transition-state theory on r2SCAN+rVV10 (no better than guessing on published processes) gives the initial uptake of pentakis(dimethylamido)tantalum after the inhibitor acetic acid (100 Pa; a full layer wherever it stays) on bare Cu(111) vs. a-SiO2 (4.1 OH/nm²) (P_prec = 10 Pa) (remark: this method missed its lab check on sticking probabilities; first steps on ideal surfaces, not a film's selectivity; one patch of a glass that a learned potential made; the slab has a lower form; this approach missed its lab check on selectivity; uptake on Cu(111) is rough) a decadic logarithm of the uptake rate ratio r(Cu(111))/r(SiO2) at 150 °C of -11.4 and a decadic logarithm of the uptake rate ratio r(Cu(111))/r(SiO2) at 250 °C of -8.6.